DFT results

Crystal, Symmetry, Method, Result
Ti3Mo3Ga2, R32, DFT (r2SCAN), plasma frequency 2.62 eV; rms Fermi velocity 2.11 ×10⁵ m/s; resistivity times mean free path 16.6 ×10⁻¹⁶ Ω m²; lowest plasma frequency 2.56 eV; highest plasma frequency 2.74 eV; resistivity times mean free path along best axis 14.0 ×10⁻¹⁶ Ω m²
Cu2In2Te3S, C2, hybrid DFT (HSE06), computed least direct gap 0.99 eV; computed band gap with spin-orbit coupling 0.82 eV; computed least direct gap with spin-orbit coupling 0.82 eV
GeI2 (germanium(II) iodide), P6_3mc, r²SCAN+SOC, valence spin splitting 8 meV; conduction spin splitting 0.00 meV
Cs2SrIrO6, Fm-3m, DFT (r2SCAN), magnetisation 0.061 T; spin polarisation at Fermi level 72 %
Na3LiFeH6, R-3m, DFT (r2SCAN), electron mass (in the ab plane) 1.0 m_e; electron mass (along c) 0.87 m_e
Na3BP2O8, C2/c, hybrid DFT (HSE06), computed band gap 7.2 eV
Mg3Ag4In2Ga2, P-3m1, DFT (r2SCAN), wavelength (dip in reflectance) 610 nm; reflectance (dip in reflectance) 67 %
CuRu2O6, P4_2/mnm, hybrid DFT (HSE06), computed least direct gap 1.01 eV
ZrRu2, P63/mmc, DFT (r2SCAN), nearest neighbours (Ru–Ru) 2.49 Å; nearest neighbours (Zr–Ru) 3.01 Å
AgBrF3, P1, r²SCAN+rVV10, formation energy -1.0 eV/atom
LiAgSnBr4, Imma, r²SCAN+rVV10, electron mass (along b) 0.33 m_e; electron mass (along a) 0.79 m_e; electron mass (along c) 0.86 m_e
Cs2NbI4F2, I4/mmm, r²SCAN+rVV10, "electrons per atom (filled shells, Cs 5p) 6.0; band centre from the valence band top (filled shells, Cs 5p) -8.02 eV; electrons per atom (filled shells, Nb 4d) 3.1; band centre from the valence band top (filled shells, Nb 4d) -3.38 eV; electrons per atom (filled shells, I 5p) 5.4; band centre from the valence band top (filled shells, I 5p) -2.05 eV"
Ba9Sb3N2, P-3m1, r²SCAN+rVV10, site moments (N) 0.03 μB
Y4Bi2TeSe, P2/m, r²SCAN+rVV10, mean Bader basin volume (Y) 17.1 Å³; mean Bader basin volume (Bi) 42.9 Å³; mean Bader basin volume (Te) 40.5 Å³; mean Bader basin volume (Se) 34.8 Å³
ScMgNiZn, F-43m, DFT (r2SCAN), wavelength (dip in reflectance) 520 nm; reflectance (dip in reflectance) 40 %
Sr4SnSbO, Cmcm, r²SCAN+rVV10, field gradient Vzz (O) 3.69 ×10²¹ V/m²; field gradient's asymmetry (O) 0.02; quadrupole coupling size (O) 2.29 MHz; highest NQR line (O) 0.686 MHz
C13H10FNO4S, Pc, r²SCAN+rVV10, mean electron effective mass 5.00 m_e
ZrRh2Al5, I4/mmm, DFT (r2SCAN), mean interband ε2 from 800 to 2500 nm 23
Y2CuGa3, Fmmm, DFT (r2SCAN), volume 20 Å³/atom
Zr8C3ON3, R-3m, DFT (r2SCAN), unscreened plasma energy of free electrons 4.22 eV; least unscreened plasma energy over polarisations 3.73 eV; lowest plasmon 16.30 eV; plasmonic quality −ε1/ε2 at 633 nm 0.49; sunlight absorbed by an opaque piece 43 %; daylight through a 10 nm film 42 %
LaPtAl3, I4mm, DFT (r2SCAN), shear modulus 49.2 GPa; Young's modulus 126 GPa; Poisson ratio 0.29; density 6.75 g/cm³; hydrostatic bulk modulus 97.7 GPa; universal anisotropy index 0.10
NbTcSi, P-62m, DFT (r2SCAN), quadrupole coupling size (Tc) 23.7 MHz; highest NQR line (Tc) 3.94 MHz
Ti20Se19, P1, DFT (r2SCAN), formation energy -1.2 eV/atom
WTeS, F-43m, DFT (r2SCAN), site moments (W) 0.19 μB
Cs2Ce3S6, C2/m, r²SCAN+rVV10, computed band gap 0.0 eV
Sr2FeO3I, P4/nmm, r²SCAN+U+rVV10, volume 18 Å³/atom
Ti4NbRu, C2/m, DFT (r2SCAN), magnetisation 0.032 T; spin polarisation at Fermi level 3 %
TiNi4Ga, C2/m, DFT (r2SCAN), quadrupole coupling size (Ga) 10.8 MHz; highest NQR line (Ga) 5.49 MHz
Sr2CuNpO6, C2/m, DFT (r2SCAN), net magnetic moment 0.0 μB/atom
C10H5ClO3, P-1, r²SCAN+SOC, valence spin splitting 0.00 meV; valence spin splitting coefficient α 0.00 eV Å; conduction spin splitting 0.00 meV; conduction spin splitting coefficient α 0.00 eV Å
Cs2KHfOF5, I4mm, DFT (r2SCAN), hole mass (in the ab plane) 3.1 m_e
Rb2Ac2PaSe6, C2/m, r²SCAN+rVV10, electron density of states mass 4.9 m_e; effective density of conduction states at 300 K 2.7e+20 per cm³; distance to the next conduction band of its spin 0.00 eV; distance to the conduction bottom of the other spin 0.19 eV; hole density of states mass 14 m_e; effective density of valence states at 300 K 1.3e+21 per cm³